Computed values

compound	space group	theory	remark	net spin moment [Bohr magnetons per atom]
tetragonal Zr2TcOs	No. 123	r2SCAN	-	0.00
tetragonal YPt3Ge	No. 99	r2SCAN	-	0.00
orthorhombic BiNbO4	No. 63	r2SCAN	-	0.00
orthorhombic ZrTiN2I2	No. 25	r2SCAN+D4	-	0.00
tetragonal UNi2B2	No. 139	r2SCAN	-	0.00
trigonal Li2SeCl6	No. 162	r2SCAN+rVV10	-	0.00
tetragonal La2MgGe2	No. 127	r2SCAN+rVV10	-	0.00
orthorhombic RaPd5P3	No. 63	r2SCAN	-	0.00
orthorhombic ZnSiAsP	No. 25	r2SCAN	-	0.00
BaCaSn2O6	Pmc21	HSE06	-	0.00
Zr3B4	Immm	r2SCAN	the magnetic order is undecided	0.04
tetragonal ZnPdCl5	No. 82	PBE	-	0.00